Simulation summary

geikielite (TiMgO3) was studied in DFT (r2SCAN), where its energy of the cheapest swap of two unlike atoms equals 1.46 eV.
Ni2Mg [#227] (elements: metals) was studied in DFT (r2SCAN), where its energy of the cheapest swap of two unlike atoms equals 1.79 eV.
Within DFT (r2SCAN), Ir5FeHf2B2 [#127] (elements: metals) is found to have an energy of the cheapest swap of two unlike atoms of 1.05 eV.
Within DFT (r2SCAN), Cu7Li6 [#166] (elements: metals) is found to have an energy of the cheapest swap of two unlike atoms of 0.16 eV.
Within DFT (r2SCAN), ErPdAs [F-43m] (elements: metals) (remark: another defect is cheaper) is found to have an energy of the cheapest swap of two unlike atoms of 4.81 eV.
Within DFT (r2SCAN), TaRbTeO6 [#13] is found to have an energy of the cheapest swap of two unlike atoms of 0.20 eV.
Ru2FeTa [#225] (elements: metals) was studied in DFT (r2SCAN), where its energy of the cheapest swap of two unlike atoms equals 0.62 eV.
La2Rh [Pnnm] (elements: metals) was studied in DFT (r2SCAN) (remark: another defect is cheaper), where its energy of the cheapest swap of two unlike atoms equals 3.80 eV.